Calculated properties

CaCdZn2Te4 (space group R3m); LDA; volume 31.9 Å³/atom
TiCoSi (space group P-62m); LDA; volume 12.2 Å³/atom